Compound  Space group  Case  Method  Remark  Result
wurtzite aluminum nitride  P6_3mc  hydrogen–vacancy complex (H_i–V_N), charge -1, spin 1/2, about C1 symmetry, nucleus: Al with 3 N at 1.90 to 1.94 Å, 3.07 Å from the atom with the most spin  r2SCAN on HSE06 geometries  -  quadrupole coupling constant C_Q(²⁷Al) 3.71 MHz; site spin magnetisation (Voronoi-cell integration) 0.160 electrons
α-aluminium oxide  R-3c  yttrium atom occupying an aluminum lattice site, charge +1, spin 1/2, about C1 symmetry, nucleus: Al with 6 O at 1.84 to 1.98 Å, 1.88 Å from the atom with the most spin  PBEsol on HSE06 geometries  -  quadrupole coupling constant C_Q(²⁷Al) -2.06 MHz; site spin magnetisation (Voronoi-cell integration) -0.004 electrons
α-quartz silicon dioxide  P3_221  nitrogen–aluminum complex (N_O–Al_Si), charge +1, spin 1/2, about C1 symmetry, nucleus: Al with 3 O at 1.66 to 1.95 Å and 1 N at 1.92 Å, part of the defect, 1.92 Å from the atom with the most spin  DD-PBE0 on HSE06 geometries  -  quadrupole coupling constant C_Q(²⁷Al) -18.4 MHz; site spin magnetisation (Voronoi-cell integration) -0.003 electrons
ordered Hf0.5Zr0.5O2  Pc  aluminum atom occupying a hafnium lattice site, polar orthorhombic phase, Hf and Zr in alternate (001) planes, charge 0, spin 1/2, about C1 symmetry, nucleus: Al with 6 O at 1.90 to 2.00 Å, part of the defect, 1.97 Å from the atom with the most spin  HSE06  a lower, rearranged state exists  quadrupole coupling constant C_Q(²⁷Al) 3.23 MHz; η_Q 0.45; site spin magnetisation (Voronoi-cell integration) -0.009 electrons; integrated s spin density inside the atomic PAW sphere -0.003 electrons; atomic p spin population ρ_p (PAW sphere) -0.004 electrons; d-projected spin magnetization within the atom's PAW sphere -0.001 electrons
disilicon dinitride oxide  Cmc2_1  vacancy–aluminum complex (V_O–Al_Si), charge 0, spin 1/2, about C1 symmetry, nucleus: Al with 3 N at 1.79 to 1.80 Å, part of the defect, 3.14 Å from the atom with the most spin  HSE06  this charge is never the stable one  quadrupole coupling constant C_Q(²⁷Al) 21.2 MHz; η_Q 0.15; site spin magnetisation (Voronoi-cell integration) 0.202 electrons; integrated s spin density inside the atomic PAW sphere 0.008 electrons; atomic p spin population ρ_p (PAW sphere) 0.025 electrons; d-projected spin magnetization within the atom's PAW sphere 0.009 electrons